We ran r²SCAN on Ti$_{3}$GeO$_{8}$ [C222, #21] and found that its mean distance from Ge to its 6 nearest neighbours is 1.895 Å.
When Mg2SnGe2O8 [C2/m] is calculated with r²SCAN, the mean distance from Ge to its 6 nearest neighbours is 1.916 Å and the mean distance from Sn to its 6 nearest neighbours is 2.051 Å.
We ran r²SCAN on GeSe$_{2}$O$_{6}$ [P2$_{1}$/c, #14] and found that its mean distance from Ge to its 6 nearest neighbours is 1.890 Å.